Computed values

formula	case	method	remark	core-level Cu 2p3/2 binding-energy shift (relative to the substrate's own line) [eV]
bare (111) face of Cu<sub>2</sub>O	surface Cu atom (bonded to H and O; 0.8 Å below the adsorbate-free surface's top heavy atom) beside reacted SiH3(NiPr2) (split into C6H16NSi (on Cu and O) and H (on Cu)), coverage 0.81 × 10¹⁴ cm⁻²	PBEsol ΔSCF on r2SCAN+rVV10 geometries	its lab check passed, but had no case like this; another termination may be more stable; the surface is metastable, as it has a lower form; includes a rearrangement of the slab; other products may be lower; less sure for a transition metal in a compound	0.49